Calculated properties

[r2SCAN meta-GGA] orthorhombic BiAgSCl2 (space group Cmcm): mean electron effective mass = 0.39 m_e
[r²SCAN+rVV10] orthorhombic VFeK2S4 (space group Fddd): mean electron effective mass = 1.90 m_e
[r²SCAN+rVV10] monoclinic Hg2SrBr6 (space group C2/m): mean electron effective mass = 0.30 m_e
[r²SCAN+rVV10] Se2S (space group P1): mean electron effective mass = 1.40 m_e
[r2SCAN meta-GGA] tetragonal MoGa2O6 (space group P4_2/mnm): mean electron effective mass = 0.74 m_e
[r2SCAN meta-GGA] hexagonal InSc2RbS4 (space group P-6m2): mean electron effective mass = 0.99 m_e
[r2SCAN meta-GGA] monoclinic ZnLaF5 (space group C2/c): mean electron effective mass = 1.20 m_e
[r²SCAN+U] Na3V(CO3)(PO4) (space group P21/m): mean electron effective mass = 0.63 m_e
[r²SCAN+U] orthorhombic Pt2PdFeO6 (space group Cmmm): mean electron effective mass = 2.60 m_e
[r²SCAN+rVV10] monoclinic ErCeRb2Se4 (space group P2/m): mean electron effective mass = 1.40 m_e
[r2SCAN meta-GGA] Sr2YCu2GaO7 (space group Ima2): mean electron effective mass = 1.00 m_e
[r²SCAN+rVV10] tetragonal VCu2NaSe4 (space group P-42m): mean electron effective mass = 3.10 m_e
[r²SCAN+rVV10] orthorhombic Cu2Bi5Rb3S10 (space group Pnnm): mean electron effective mass = 0.49 m_e
[r²SCAN+rVV10] trigonal NpHgTlBr6 (space group P312): mean electron effective mass = 1.10 m_e
[r²SCAN+rVV10] monoclinic C5H13N3O5 (space group P2_1): mean electron effective mass = 8.40 m_e
[r2SCAN meta-GGA] monoclinic RuCuLiF6 (space group Pc): mean electron effective mass = 11.00 m_e